DFT results

formula	symmetry	method	energy of mixing ΔE_mix (reference states: RbAgZnS2 and RbCuZnS2, both in space group Cmme) [meV atom⁻¹]
Zn2AgCuRb2S4	C2/m	DFT-HSE06	-0.029